an extra Ir atom in amorphous GeO2, mean over cells' lowest sites
functional: HSE06 on r²SCAN geometries
remark: not checked against measurements; a learned potential made the glass
trap level E_t − E_v (2+/3+): 1.59 eV
trap level E_t − E_v (+/2+): 1.99 eV
trap level E_t − E_v (0/+): 3.31 eV
trap level E_t − E_v (-/0): 3.66 eV

Si on Se's site in free-standing monolayer 1T-ZrSe2
functional: HSE
remark: one charge is never the lowest in HSE06 (negative U); a charge is only barely stable; such values missed their lab check
trap level E_t − E_v (2-/-): 1.05 eV
trap depth E_c − E_t (2-/-): 0.15 eV
absolute (-1/-2) transition level (vacuum level = 0): -5.13 eV

HfZrO4 (space group P2_1), Re on the Zr site (Re(Zr)), ordered phase of the alloy
functional: DD-RSH-CAM
remark: spin-orbit coupling matters here, and is left out; less sure for a partly filled d or f shell
trap level E_t − E_v (0/+): 3.37 eV
trap depth E_c − E_t (0/+): 3.35 eV
trap level E_t − E_v (-/0): 5.14 eV
trap depth E_c − E_t (-/0): 1.58 eV
trap level E_t − E_v (4-/-): 5.62 eV
trap depth E_c − E_t (4-/-): 1.10 eV

rutile TiO2 (space group P42/mnm), vacancy of Ti, net spin 1 μB at charge -1 and 0 μB at charge -2, in a metastable form at charge -2
functional: HSE
remark: one charge is never the lowest (negative U); depends on the cell's size
trap level E_t − E_v (2-/-): 1.71 eV
trap depth E_c − E_t (2-/-): 1.71 eV

Mg3CdTe4 (space group P-43m), O on the Te site (O(Te)), ordered phase of the alloy
functional: G0W0@r²SCAN + r²SCAN+rVV10 relaxation energies
remark: spin-orbit coupling matters here, and is left out; a charge may not be stable; may be too deep; the host's gap may be too narrow; not converged with the cell's size; not checked against measurements
trap level E_t − E_v (2-/-): 2.93 eV

wurtzite BeO, H interstitial (H(i)), net magnetization 1 μB (q = 0), 0 μB (q = -1)
functional: r²SCAN
remark: one charge is never the lowest (negative U); this method missed its lab check
trap level E_t − E_v (-/0): 4.04 eV
trap depth E_c − E_t (-/0): 4.52 eV

c-BN, Si on the B site (Si(B)), net magnetization 0 μB (q = +1), 1 μB (q = 0)
functional: HSE
remark: one charge is never the lowest (negative U); depends on the cell's size
trap level E_t − E_v (0/+): 5.76 eV
trap depth E_c − E_t (0/+): 0.03 eV
experimental value: BN (cubic, F-43m): defect level below the conduction band 0.24 eV (for Si, donor, activation energy), defect level below the conduction band 0.24 eV (single crystal, for Si, 298 to 873 K, donor, activation energy from resistance slope, resistance vs temperature)

MgZnO2 (space group Pmc2_1), Pb on the Zn site (Pb(Zn)), ordered phase of the alloy
functional: HSE
remark: spin-orbit coupling matters here, and is left out; the host's gap may be too narrow
trap level E_t − E_v (+/2+): 1.46 eV
trap depth E_c − E_t (+/2+): 2.40 eV
trap level E_t − E_v (0/+): 2.09 eV
trap depth E_c − E_t (0/+): 1.77 eV

an adatom of N on free-standing monolayer WSi2N4
functional: r²SCAN+rVV10
remark: such values missed their lab check
trap level E_t − E_v (0/+): -0.46 eV
trap depth E_c − E_t (0/+): 2.70 eV
absolute (+1/0) transition level (vacuum level = 0): -5.68 eV
trap level E_t − E_v (-/0): 0.68 eV
trap depth E_c − E_t (-/0): 1.57 eV
absolute (0/-1) transition level (vacuum level = 0): -4.54 eV

AlN, Ge-vacancy pair (Ge(Al)–Vac(N)), net magnetization 1 μB (q = +1), 0 μB (q = 0)
functional: HISS
remark: this method missed its lab check
trap level E_t − E_v (0/+): 3.98 eV
trap depth E_c − E_t (0/+): 2.64 eV

Si, Al-S pair (Al(Si)–S(Si)), net magnetization 0 μB (q = +1), 1 μB (q = 0)
functional: HSE
trap level E_t − E_v (0/+): 0.91 eV
trap depth E_c − E_t (0/+): 0.23 eV

MgAl2O4 spinel (space group Fd-3m), Ni on Al's site
functional: HSE
remark: less sure for a partly filled d or f shell; a charge may not be stable; the host's gap may be too narrow; this method missed its lab check
trap level E_t − E_v (2-/-): 7.13 eV
trap depth E_c − E_t (2-/-): 0.06 eV